Simulation summary

PET-OMAD-S (machine-learned potential) run on cubic ordered PbTe0.25S0.75 (Pm-3m, #221) finished: Hill-averaged shear modulus GH = 23.81 GPa, polycrystalline Young's modulus (Hill) = 61.71 GPa, polycrystalline Poisson's ratio ν (Hill average) = 0.296, vL (polycrystal) = 3.247 km s⁻¹, transverse acoustic velocity vT in polycrystalline form = 1.748 km s⁻¹, Debye temperature from elastic constants = 191.2 K
PET-OMat-S (machine-learned potential) run on orthorhombic CHfN2Nb2 (Immm, #71) finished: Hill-averaged shear modulus GH = 116.3 GPa, polycrystalline Young's modulus (Hill) = 304.1 GPa
PET-OMAD-S (machine-learned potential) run on tetragonal CdGaInSe4 (I-4, #82) finished: Hill-averaged shear modulus GH = 17.69 GPa, polycrystalline Young's modulus (Hill) = 44.89 GPa, C11 = 46.33 GPa, C12 = 26.08 GPa, C13 = 25.05 GPa, C33 = 46.09 GPa
PET-MAD-S 1.6 (machine-learned potential) run on monoclinic H3La4N3 (P2/m, #10) finished: Hill-averaged shear modulus GH = 32.10 GPa, polycrystalline Young's modulus (Hill) = 84.12 GPa, highest Γ-point phonon frequency of the simulation cell = 957.4 1/cm
PET-OMat-S (machine-learned potential) run on Sn5GeSi2 (I-42m) finished: Hill-averaged shear modulus GH = 28.42 GPa, polycrystalline Young's modulus (Hill) = 70.09 GPa, highest Γ-point phonon frequency of the simulation cell = 309.1 1/cm, energy of mixing ΔE_mix (reference states: Ge3Si and Sn3Si, both in space group P-4m2) = 7.412 meV/atom, polycrystalline Poisson's ratio ν (Hill average) = 0.233, estimated Vickers hardness (empirical correlation) = 4.292 GPa
PET-OMat-S (machine-learned potential) run on monoclinic Cd4Mg3 (C2/m, #12) finished: Hill-averaged shear modulus GH = 12.07 GPa, polycrystalline Young's modulus (Hill) = 32.96 GPa, highest Γ-point phonon frequency of the simulation cell = 211.9 1/cm
MACE-MPA-0 (machine-learned potential) run on HfTiGeSi3 (C2) finished: Hill-averaged shear modulus GH = 91.50 GPa, polycrystalline Young's modulus (Hill) = 226.8 GPa
r²SCAN run on cubic BaFe2LaO6 (Fm-3m, #225) (remark: doubtful) finished: Hill-averaged shear modulus GH = 95.70 GPa, polycrystalline Young's modulus (Hill) = 238.8 GPa, polycrystalline Poisson's ratio ν (Hill average) = 0.248, vL (polycrystal) = 6.532 km s⁻¹, transverse acoustic velocity vT in polycrystalline form = 3.783 km s⁻¹, Debye temperature from elastic constants = 545.8 K
SevenNet-l3i5 (machine-learned potential) run on orthorhombic ordered Si1.5Ge0.5C (Imm2, #44) finished: Hill-averaged shear modulus GH = 71.64 GPa, polycrystalline Young's modulus (Hill) = 178.8 GPa, polycrystalline Poisson's ratio ν (Hill average) = 0.248, estimated Vickers hardness (empirical correlation) = 10.82 GPa, vL (polycrystal) = 7.637 km s⁻¹, transverse acoustic velocity vT in polycrystalline form = 4.420 km s⁻¹
PET-OMat-S (machine-learned potential) run on GeCSi10 (Cm) finished: Hill-averaged shear modulus GH = 60.24 GPa, polycrystalline Young's modulus (Hill) = 147.9 GPa, highest Γ-point phonon frequency of the simulation cell = 684.4 1/cm, energy of mixing ΔE_mix (reference states: GeSi5 and CSi5, both in space group C2/m) = -3.341 meV/atom
GGA-PBEsol run on α-Al2O3 finished: Hill-averaged shear modulus GH = 153.2 GPa, polycrystalline Young's modulus (Hill) = 379.5 GPa, C11 = 466.5 GPa, C12 = 156.2 GPa, C13 = 117.1 GPa, C33 = 466.0 GPa [measured: shear modulus 160 GPa (density 4000 kg/m3, read from graph), Young's modulus 390 GPa (α, ceramic), C11 497.2 GPa (trigonal (rhombohedral), single crystal), C12 158 GPa (sapphire, single crystal), C13 115 GPa (sapphire (corundum), 298 K), C33 498.1 GPa (single crystal, 300 K)]
PET-OMAD-S (machine-learned potential) run on monoclinic ordered Pt2Ge0.5Si0.5 (C2/m, #12) finished: Hill-averaged shear modulus GH = 53.12 GPa, polycrystalline Young's modulus (Hill) = 146.6 GPa
EAM (force field) run on tetragonal AgCo (P4/nmm, #129) finished: Hill-averaged shear modulus GH = 45.98 GPa, polycrystalline Young's modulus (Hill) = 123.9 GPa, C11 = 209.3 GPa, C12 = 82.17 GPa, C13 = 121.9 GPa, C33 = 151.0 GPa
MEAM (force field) run on CoNi2 (P-3m1) finished: Hill-averaged shear modulus GH = 92.67 GPa, polycrystalline Young's modulus (Hill) = 242.3 GPa, C11 = 346.2 GPa, C12 = 140.4 GPa, C13 = 136.7 GPa, C33 = 364.7 GPa
GGA-PBE run on trigonal BrCl2Li3 (P3m1, #156) finished: Hill-averaged shear modulus GH = 8.03 GPa, polycrystalline Young's modulus (Hill) = 21.60 GPa, C11 = 34.60 GPa, C12 = 19.05 GPa
PET-OMat-S (machine-learned potential) run on PtCu4 (R-3m) finished: Hill-averaged shear modulus GH = 61.49 GPa, polycrystalline Young's modulus (Hill) = 163.6 GPa, C11 = 270.8 GPa, C12 = 114.5 GPa, C13 = 105.3 GPa, C33 = 252.8 GPa